First-principles data

the reaction MoOBr* → MoBr* + O* on Mo(111); r2SCAN+rVV10//rev-vdW-DF2 (remark: this method puts whole depositions too far uphill); energy change of the surface reaction, each species adsorbed on its own: 0.12 eV
reaction dmpd* → CH3C(CH)CHC(CH2)CH3* + H* on Ru(10-15), dmpd: 2,4-dimethylpentadienyl; rev-vdW-DF2 (remark: not checked against measurements); energy change of the surface reaction, each species adsorbed on its own: 0.35 eV